According to HSE, KYCdSe3 (Cmcm) has a calculated least direct gap of 3.00 eV, a calculated band gap with spin-orbit coupling of 2.87 eV and a calculated least direct gap with spin-orbit coupling of 2.87 eV.

At the r²SCAN level, CaPdAg4 (F-43m) shows a wavelength (dip in reflectance) of 450 nm and a reflectance (dip in reflectance) of 47 %.

At the r²SCAN level, AgZrTiS4 (Imm2) shows a field gradient Vzz (Zr) of -2.04 ×10²¹ V/m², a field gradient's asymmetry (Zr) of 0.18, a quadrupole coupling size (Zr) of 8.68 MHz, a highest NQR line (Zr) of 2.59 MHz, a field gradient Vzz (Ti) of 2.71 ×10²¹ V/m² and a field gradient's asymmetry (Ti) of 0.59.

According to r²SCAN, Cr3Ti2Si (R-3m, no. 166) has a unscreened plasma energy of free electrons of 4.11 eV, a least unscreened plasma energy over polarisations of 3.96 eV, a lowest plasmon of 20.19 eV, a plasmonic quality −ε1/ε2 at 633 nm of 0.09, a sunlight absorbed by an opaque piece of 38 % and a daylight through a 10 nm film of 15 %.

At the r²SCAN level, SnAg (P21/m, no. 11) shows a reflectance (450 nm) of 70 %, a reflectance (550 nm) of 71 %, a reflectance (633 nm) of 72 % and a reflectance (650 nm) of 72 %.

At the r²SCAN level, triclinic Ca5As3O12F apatite shows an electrons per atom (filled shells, As 4s) of 0.5, a band centre from the valence band top (filled shells, As 4s) of -7.47 eV, an electrons per atom (filled shells, As 4p) of 1.2, a band centre from the valence band top (filled shells, As 4p) of -4.06 eV, an electrons per atom (filled shells, O 2p) of 5.1 and a band centre from the valence band top (filled shells, O 2p) of -1.74 eV.

At the r²SCAN level, Zr2AlSb3 (P-4m2) shows a plasma frequency of 3.72 eV, a rms Fermi velocity of 6.11 ×10⁵ m/s, a resistivity times mean free path of 23.2 ×10⁻¹⁶ Ω m², a lowest plasma frequency of 1.52 eV, a highest plasma frequency of 4.43 eV and a resistivity times mean free path along best axis of 16.4 ×10⁻¹⁶ Ω m².

At the r²SCAN level, CaPd3As2 (C2/m) shows an electrons per atom (filled shells, Pd 4d) of 9.3, a band centre from the Fermi level (filled shells, Pd 4d) of -3.32 eV, an electrons per atom (filled shells, As 4s) of 1.7, a band centre from the Fermi level (filled shells, As 4s) of -11.70 eV, an electrons per atom (filled shells, As 4p) of 3.8 and a band centre from the Fermi level (filled shells, As 4p) of -3.94 eV.